First-principles data

| formula | system | method | remark | calculated energy band gap (counting any defect levels) [eV] |
|---|---|---|---|---|
| Si/Ce co-doped tetragonal Hf0.5Zr0.5O2 (P42/nmc) with 3.12% Si and 3.12% Ce on the cation sites | zero stress, one Hf15Zr15SiCeO64 special quasirandom structure (SQS) | r²SCAN+rVV10 | not checked against measurements; the tetragonal cell is distorted, and is tetragonal only on average | 2.5 |